DFT results

1. orthorhombic LaCoSi2 (space group Cmcm): r2SCAN formation enthalpy -0.68 eV per atom
2. trigonal YZnSbTe (space group P3m1): r²SCAN+rVV10 formation enthalpy -0.93 eV per atom
3. tetragonal KAu3Ge (space group P4mm): PBE formation enthalpy -0.24 eV per atom
4. trigonal CaGaSnH (space group P3m1): r²SCAN+rVV10 formation enthalpy -0.48 eV per atom
5. trigonal Lu2PBr2 (space group P-3m1): r²SCAN+rVV10 formation enthalpy -1.92 eV per atom
6. RaMo3Se3 (space group P63/m): r²SCAN+rVV10 formation enthalpy -0.95 eV per atom
7. rhombohedral Li2FeTcO6 (space group R-3): r²SCAN+U formation enthalpy -1.77 eV per atom
8. Li2TiF6 (space group P42/mnm): r2SCAN formation enthalpy -3.51 eV per atom
9. Na2MgO2 (space group Pnma): r2SCAN formation enthalpy -1.93 eV per atom
10. trigonal GaNH2 (space group P3m1): r²SCAN+D4 formation enthalpy -0.32 eV per atom
11. orthorhombic Sc(SO4)Cl (space group Pnma): r²SCAN+rVV10 formation enthalpy -2.32 eV per atom
12. orthorhombic Sc3RhC4 (space group Immm): r²SCAN+rVV10 formation enthalpy -0.64 eV per atom